| formula | symmetry | case | method | remark | result |
|---|---|---|---|---|---|
| amorphous indium-zinc oxide (5:1 In:Zn) | - | In atom (bonded to 6 O; 3.99 Å from the defect) at an O vacancy holding one H (charge -1; as H on metal; the missing O was bonded to 4 In; nearest metals In at 1.9 Å, In at 2.0 Å, In at 2.3 Å, In at 2.9 Å and Zn at 3.7 Å) | LAK on r2SCAN geometries | such values missed their lab check, which had only other elements; a learned potential made the glass; it may ionize in a larger cell; metals trap two of the electrons, and in HSE06 such forms are almost never as stable as charge +1 | QCC C_Q for In-115 110 MHz |
| 2H-MoS₂ | P6₃/mmc | O–Cl complex (O_S–Cl_S), 2H polytype, at the measured lattice, charge +1, C3v symmetry, atom: the defect's O, with 3 Mo as neighbours | r²SCAN | - | single-atom spring constant k_max along the stiffest direction with all other atoms clamped 14.4 eV/Å²; middle eigenvalue of the on-site force-constant matrix with all other atoms held fixed 13.9 eV/Å²; minimum principal value of the onsite force-constant tensor Φii (all other atoms clamped) 13.7 eV/Å² |
| SiH3(NMe2) adsorbed on 4H-SiC(000-1), with one H on each top C atom | - | not dissociated, surface concentration 1.02E14 cm-2 | r2SCAN+rVV10 | - | shortest adsorbate-surface H···H contact (non-bonded) 2.23 Å |
| cubic ordered Ga₀.₇₅Al₀.₂₅P | P4̄3m | Ir-for-Al substitution (Ir_Al), atomically ordered alloy | HSE06 | spin-orbit coupling matters here, and is left out; less sure for a partly filled d or f shell; a charge may not be stable | transition level ε(-1/-2) measured from the VBM 2.10 eV; transition level ε(-1/-2) measured down from the CBM 0.19 eV |
| Ge(100)-(2×1) with 0.5 ML OH and 0.5 ML H, one of each on every dimer, OH on the same side of every dimer in the row | - | recoil ejection of GeH from the surface, 8.223 eV center-of-mass recoil of GeH along the outward normal, with its Ge atom 2.12 Å below the highest atom and 3 Ge-Ge bonds to the substrate, cell area 1.28 nm², T = 0 K, one trajectory | r2SCAN molecular dynamics | - | restoring force on GeH at 11.8 fs 3.08 eV/Å; restoring force on GeH at 23.8 fs 4.07 eV/Å; restoring force on GeH at 38.8 fs 2.66 eV/Å; restoring force on GeH at 55.3 fs 1.27 eV/Å; restoring force on GeH at 75.67 fs 1.31 eV/Å; restoring force on GeH at 98.26 fs 0.75 eV/Å |
| AlN | - | O–Ge complex (O_N–Ge_Al), charge +1, spin 1/2, about Cs symmetry, nucleus: Al with 1 O at 1.84 Å and 3 N at 1.86 to 1.89 Å, 3.3 Å from the atom with the most spin | HSE06 | this charge is never the stable one; the isotropic part lacks core polarization | isotropic hyperfine parameter a for ²⁷Al -4.54 MHz; b(²⁷Al) = (A∥ − A_iso)/2 0.59 MHz |
| α-cristobalite SiO₂(101) with 4.9 single silanols per nm², after adding 2.5 HF per nm² | - | one impact of a neutral 50 eV Ar atom, normal incidence, aimed 0.1 Å from the highest Si atom, on a line passing 0.65 Å from an F 0.4 Å above the top and 0.10 Å from an Si 1.1 Å below the top, slab at 0 K, depths below the host's highest atom, negative above it | r2SCAN molecular dynamics | one trajectory, not a mean | projectile nearest-neighbour distance after 0.8 fs 3.24 Å; projectile nearest-neighbour distance after 5 fs 2.60 Å; projectile nearest-neighbour distance after 9.2 fs 1.99 Å; projectile nearest-neighbour distance after 13.4 fs 1.51 Å; projectile nearest-neighbour distance after 16.1 fs 1.42 Å; projectile nearest-neighbour distance after 19.2 fs 1.60 Å |
| amorphous gallium-zinc oxide (5:1 Ga:Zn) | - | O atom (of a hydroxyl; neighbours Ga at 1.85 Å (which has 4 O), Zn at 2.01 Å (5 O); H at 0.966 Å; 0.97 Å from the defect) at interstitial H (charge +1; as a hydroxyl; nearest metals Ga at 2.5 Å, Zn at 2.6 Å, Ga at 2.8 Å, Ga at 3.4 Å and Zn at 3.5 Å) | r2SCAN with a full core hole | such values missed their lab check; a learned potential made the glass; includes a lasting rearrangement of the glass | O K-edge absorption onset shift relative to the same atom without the defect 2.04 eV; O K-edge XAS centroid shift vs. the same atom in the defect-free structure 0.93 eV |
| first transition state in the aqueous cleavage of the Sn-O bond of Sn(CH3)(OH)2-OSn(OH)2CH3 (a cluster model of a tin-oxo resist) by oxalic acid | - | 3 further explicit waters, etchant at 1 mol/L, a path on which the metal first binds the new group; at this point: Sn-O forms | ωB97M-V/SMD//B3LYP-D4 | - | Wiberg bond index of the Sn–O bond to the leaving group 0.44; IAO-derived charge of the tin center 1.84 e; IAO charge on the leaving O -0.82 e; Wiberg bond index of the forming Sn–O bond 0.17 |
| reaction Si3H8* → SiH3SiH2* + SiH3* on Si-terminated IrSi(011) (axes b < a < c) precovered with 5.1 F per nm² | - | in-plane cell area 1.57 nm² | optB88-vdW//rev-vdW-DF2 | not checked against measurements; an adsorbed state may be short-lived; it may split as it lands; a bond is so stretched that an adsorbate may be little more than its pieces | reaction energy at infinite separation of the adsorbed species -2.28 eV |
| transition state for diffusion of N into the Si-terminated hexagonal MoSi2(10-11) surface | - | θ_N = 9.8 nm⁻² (7 atoms/cell), least-bound adatom between its lowest on-surface minimum and its lowest subsurface minimum at depth ≤ 2.15 Å, rest of the adlayer still adsorbed | rev-vdW-DF2 | the layer reconstructs the surface, and other reconstructions may be lower; a whole plane shifted sideways, so it may depend on the slab's size; the highest saddle may be that of a move along the surface; rough, as the saddle is mainly a motion of other atoms | frozen-host vibration frequency of the nitrogen atom for the softer of its two modes transverse to the path 487 cm⁻¹; wavenumber ν̃ of the higher of two localised N modes across the path in a static lattice 737 cm⁻¹ |
| 4.0 nm⁻² HCl adsorbed on β-Si₃N₄(0001) with 6.0 nm⁻² OH and 6.0 nm⁻² NH | - | removal of one surface atom as NH3(g), surface area of 1.50 nm² per cell | HSE06//r2SCAN+rVV10 | not checked against measurements; a rebuilt layer, which a real surface needn't reach; an upper bound; the starting surface has a lower form | E_removal (easiest site found, any ligands from the surface) 1.55 eV |
| GaP | - | vacancy–O complex (V_Ga–O_P), charge -1, spin 1/2, about C1 symmetry, nucleus: Ga with 4 P at 2.34 to 2.38 Å, 2.34 Å from the atom with the most spin | r2SCAN on HSE06 geometries | the isotropic part lacks core polarization; in a test radical the isotropic part was over 25% off the all-electron value | isotropic hf interaction constant a of ⁶⁹Ga -36.5 MHz; dipolar hyperfine coupling T(⁶⁹Ga) (A∥ = A_iso + 2T) 0.96 MHz |
| GB diffusion of Pt in the Σ5 (210)[001] symmetric tilt GB of fcc Rh | - | - | GGA-PBEsol | the same calculation in r2SCAN missed its lab check | Q = E_f + Em along [001] (E_f = 0 if no defect must form) 2.56 eV; Q = E_f + Em along [12̄0] (E_f = 0 if no defect must form) 2.79 eV; activation energy difference relative to bulk diffusion, along the easiest direction -1.42 eV; activation energy of the triple product sδD_gb minus that of bulk diffusion (easiest direction) -1.71 eV |
| gas-phase dissociative ionization e⁻ + Ge(NH2)(dmamp) → Ge(dmamp) + NH2⁺ + 2 e⁻ | - | dmamp: 1-dimethylamino-2-methyl-2-propoxo | B2GP-PLYP-D3(BJ)//ωB97X-D3(BJ) | not checked against measurements | thermochemical threshold Eth(0 K) 14.56 eV |
| 6-atom zinc cluster on the (111) surface of iridium | - | best structure from the search, no reaction with the substrate | RPBE | the same calculation in r2SCAN+rVV10 missed its lab check | energy per atom to break the cluster up completely into isolated adatoms on the surface 0.11 eV; detachment energy of one atom to an isolated adatom 0.25 eV; energy per atom relative to the bulk metal -0.54 eV; Eb/n relative to isolated gas-phase atoms (positive = bound) 1.28 eV; fragmentation energy into adsorbed clusters of 3 and 3 atoms 0.26 eV |
| reaction 5 MoH2Cp2(g) + 3 SiCl4(g) + 11 H2(g) → Mo5Si3(s) + 5 CpH(g) + 15/2 C2H4(g) + 5 C2H2(g) + 12 HCl(g) | - | - | ωB97M-V with measured sublimation enthalpies and rev-vdW-DF2's formation energy of the solid | this method missed its lab check | 298 K reaction enthalpy 13.51 eV |
| elementary step MoI₄* → MoI₃* + I* on O-covered Mo(110) with 10.7 preadsorbed O atoms per nm² | - | in-plane cell area 1.12 nm² | harmonic transition-state theory on r2SCAN+rVV10//rev-vdW-DF2 | the same calculation in rev-vdW-DF2 missed its lab check on clean surfaces' barriers; the layer has a lower arrangement that the search missed; the saddle has no imaginary mode on a rigid slab; the layer rearranges into a higher form than its reference, and a lower one may exist; may be too fast, as any rise to the separated fragments isn't counted | base-10 logarithm of the reaction probability per incident gas molecule at 300 °C, if not blocked by the layer 0.0 |
| cubic ordered In₀.₇₅Al₀.₂₅As | P4̄3m | Rh-for-In substitution (Rh_In), atomically ordered alloy | r2SCAN+rVV10 | this charge state isn't settled | nearest-neighbour distance dNN of Rh (neighbour: As), charge 0 2.42 Å; off-center displacement of Rh (charge state 0) 0.01 Å; nearest-neighbour distance dNN of Rh (neighbour: As), charge -1 2.44 Å; off-center displacement of Rh (charge state -1) 0.00 Å |
| a Si vacancy with added 4 H near the interface of HfO2 on Si(001) | - | 3.1 Å into the Si from interface 1, the upper (001) face of Si against HfO2 | TASK | one site in one model; shallow levels aren't counted; its depth differs with its charge | equilibrium trap charge state with EF at Ev of Si 2 e; q(EF = EC), Si 0.00 e |
| metathesis reaction SnH₃(CH₃) + SiH₄ → SnH₄ + SiH₃CH₃ in the gas phase | - | - | transition-state theory with Eckart tunneling on ωB97M-V//ωB97X-D3(BJ) | not checked against measurements | base-10 logarithm of the high-pressure-limit probability of reaction per collision at 100 °C -42.1; base-10 logarithm of the high-pressure-limit probability of reaction per collision at 200 °C -34.0; base-10 logarithm of the high-pressure-limit probability of reaction per collision at 300 °C -28.7; base-10 logarithm of the high-pressure-limit probability of reaction per collision at 400 °C -25.0 |
| a shorted capacitor of polar (Pca21) Hf0.5Zr0.5O2 (001) between Ta-ended TaN(111) electrodes | - | 8 cation planes thick, ordered alloy, rock-salt TaN strained to fit the film, abrupt single-domain model, polarization counted from cubic fluorite, with 1 O added for each outermost cation at its top interface | LDA on r2SCAN+rVV10 geometries | not checked against measurements; an electrode reconstructed | shift in the average of the top and bottom electron barriers on switching the polarization from down to up -0.40 eV; energy difference between polarization states (up minus down) 0.42 J m-2 |
| hydroxylated α-Al2O3(0001), with 15.3 bridging OH per nm² | - | Zn atom (bonded to 3 O of the surface) of the adsorbed product of the step O-H* + O-ZnEt* → (O)2Zn* + C2H6 (earlier: ZnEt2 binds at O-H and loses Et as C2H6), coverage 0.73 per nm² | HSE06 ΔSCF on r2SCAN+rVV10 geometries | its lab check passed, but had no case like this; its calibration, in a metal, may not carry over; the product may have lower forms | EB(Zn 2p3/2) (adsorbate-free surface E_vac = 0, calibrated to one experimental line) 1025.85 eV |
| hydroxylated rutile SnO₂ (110) surface with terminal and bridging OH densities of 4.7 and 4.7 nm⁻² respectively | - | reaction O-H* + O-SnBr3* → (O)2SnBr2* + HBr (later ligand exchange; following O-H* + SnBr4 → O-SnBr3* + HBr; the grafted Sn is bonded to one O and one OH of the surface), A = 1.29 nm² per surface cell | r2SCAN+rVV10 | sensitive to the slab's thickness | new Sn-O bond length in the product 1.96 Å |